Calculated properties

With HSE06, we obtain for KScPo2 (space group P63/mmc) a computed band gap of 1.35 eV. Calculations on Pt8AgAu (space group P2/m) with OFR2 yield a computed band gap of 0.00 eV. With PBEsol+DMFT, we obtain for Pd3Cd2 (space group I4/mmm) a computed band gap of 0.00 eV. With HSE06, we obtain for K4OI2 (space group I4/mmm) a computed band gap of 2.54 eV. With r2SCAN+D3(BJ)-ATM, we obtain for TiNb2TaC4 (space group Pmmm) a computed band gap of 0.00 eV. With HISS+SOC, we obtain for Au2Bi2O2SSe (space group P4mm) (on the lattice of Ag2Bi2O2SSe) a computed band gap of 0.68 eV. Calculations on Ba4Ge2SeS7 (space group P1) (on the lattice of Ba4Si2SeS7) with RS-DDH yield a computed band gap of 3.64 eV. Calculations on PbMg4TeS2Se2 (space group Cm) with WC yield a computed band gap of 1.40 eV. Calculations on VZrCN (space group R-3m) (on the lattice of VTiCN) with vdW-DF-cx yield a computed band gap of 0.00 eV. With HSE06, we obtain for YScNb2O8 (space group P2) a computed band gap of 5.24 eV. With LDA, we obtain for CaPbZr2O6 (space group Imm2) a computed band gap of 3.13 eV. With PBEsol, we obtain for Ag2CdZrTe4 (space group I-42m) a computed band gap of 0.57 eV.